Bi2MnFeO6 (space group Cm) by r2SCAN+rVV10 → volume 13.0 Å³/atom
LuAuTe2 (space group P-421m) by HSE06 → computed least direct gap 0.87 eV
Rb3Cu3Co2S6 (space group C2) by r2SCAN → net moment 0.00 μB/atom
Ca2CdP2 (space group Cmc2_1) by PBE → net moment 0.00 μB/atom
KLaSi (space group P6_3/mmc) by r2SCAN → volume 29.0 Å³/atom
Li2MnO2 (space group P-3m1) by DFT (HSE06) → band gap of the HSE06 run from which G0W0 starts 4.36 eV
Ti2Al5Si (space group P-4m2) by r2SCAN → shear modulus 105 GPa, Young's modulus 245 GPa
AgCo2SeCl3 (space group P-4m2) by r2SCAN → spin polarisation of a current along its best direction 0.0 %, largest altermagnetic splitting 0.00 eV, mean altermagnetic splitting 0.000 eV, lead of the best altermagnetic order over the best other -24.6 meV per magnetic atom